Calculated properties

Within r²SCAN+SOC, neutral antisite vanadium on the ruthenium sublattice in tetragonal TaVMoRu (#99) (32-atom cell, from the pure elements) (remark: doubtful: it includes the strain energy of another functional's geometry) is found to have a ΔE_f of 0.7 eV.
Neutral interstitial vanadium in trigonal SrHfV2O8 (#164) (36-atom cell, from the pure elements) was studied in MS-B86bl (remark: doubtful: it includes the strain energy of another functional's geometry), where its ΔE_f equals 1.3 eV.